First-principles data

Compound & Space group & Case & Method & Bethe-Salpeter binding energy Eb of the first singlet exciton [eV] & Splitting between the lowest singlet and the lowest bright exciton [meV] & Splitting between the lowest singlet and the first non-dark singlet [meV] & ΔEST [meV] \\
\hline
Lu2 O7 Zr2 & C2/m, #12 & gap: HSE06 & the Bethe-Salpeter equation (on r²SCAN's bands) & 0.722 & 0.000 & 0.000 & 117.7 \\